r2SCAN+rVV10//rev-vdW-DF2 predicts that the reaction Si(CH3)2(OH)* → Si(CH3)(OH)* + CH3* on W(110) (remark: not checked against measurements) has a reaction energy at infinite separation of the adsorbed species of -0.51 eV.